{"compound": "gas-phase reaction RuBr4 → RuBr3 + Br", "method": "PBE0-D3(BJ)", "reactant Ru-Br distance to the leaving group [Å]": 2.306, "cumulative Wiberg-Mayer bond order of the leaving ligand to the remaining fragment": 0.95, "k_rel (relaxed force constant) of the bond undergoing dissociation [N/m]": 248, "q_Bader(leaving ligand) in the reactant [e]": -0.24, "vertical electronic dissociation energy (unrelaxed fragments) [kJ/mol]": 270}